compound	system	method	remark	result
substrate-free Hf0.5Zr0.5O2 film 2 cation layers thick, cut parallel to the (110) plane of the tetragonal P42/nmc crystal	uncapped and unpassivated, fixed symmetry, Hf and Zr on alternating atomic planes, hkl referred to a 3.6 × 3.6 × 5.2 Å cell	r2SCAN+rVV10	this method missed its lab check; keeps its phase only while its symmetry is held	change from the bulk in the spacing between cation layers 1 and 2 (counted from the surface, mean of both faces) 2.0 %
a free-standing (111) film of 8 cation layers cut from polar orthorhombic (Pca21) ZrO2	polar axis c, bare	r2SCAN+rVV10	this method missed its lab check	change from the bulk in the spacing between cation layers 1 and 2 (counted from the polarization's positive face) -0.6 %; change from the bulk in the spacing between cation layers 2 and 3 (counted from the polarization's positive face) 0.8 %; change from the bulk in the spacing between cation layers 3 and 4 (counted from the polarization's positive face) 0.7 %; change from the bulk in the spacing between cation layers 4 and 5 (counted from the polarization's positive face) 0.7 %; change from the bulk in the spacing between cation layers 5 and 6 (counted from the polarization's positive face) 0.7 %; change from the bulk in the spacing between cation layers 6 and 7 (counted from the polarization's positive face) 0.6 %
a free-standing (100) film of 6 cation layers cut from polar orthorhombic (Pca21) HfO2	polar axis c, with 1 HF taken up on each face per 25 Å² cell	r2SCAN+rVV10	not checked against measurements	change from the bulk in the spacing between cation layers 1 and 2 (counted from the surface, mean of both faces) 0.3 %; change from the bulk in the spacing between cation layers 2 and 3 (counted from the surface, mean of both faces) 0.3 %; change from the bulk in the spacing between cation layers 3 and 4 (counted from the surface, mean of both faces) 0.2 %
free-standing α-Ga2O3(11-20) slab (corundum, R-3c) with 6 cation layers	indices based on a 5.0 × 5.0 × 13.4 Å unit cell, bare surfaces	r2SCAN+rVV10	this method missed its lab check	change from the bulk in the spacing between cation layers 1 and 2 (counted from the surface, mean of both faces) 3.4 %; change from the bulk in the spacing between cation layers 2 and 3 (counted from the surface, mean of both faces) 0.2 %; change from the bulk in the spacing between cation layers 3 and 4 (counted from the surface, mean of both faces) 0.2 %